## α-cristobalite SiO2(101) with 4.9 single silanols per nm², C atom (in C12H14O3Y; bonded to 3 C and Y; C-C 1.41 to 1.50 Å, C-Y 2.69 Å) of the adsorbed product of the step O-Y(MeCp)2* + O3 → O-Y(MeCp)(MeCpO3)* (earlier: Y(MeCp)3 binds at O-H and loses MeCp as MeCpH), coverage 0.61 per nm²
r2SCAN on r2SCAN+rVV10 geometries results
remark: the product may have lower forms
net Bader charge of the carbon atom in the ground state: -0.12 e
atoms-in-molecules (AIM) charge on C with the core vacancy present and its charge counted: -1.26 e
core-hole-induced increase in the adsorbate's Bader electron count (overestimates CT): 0.08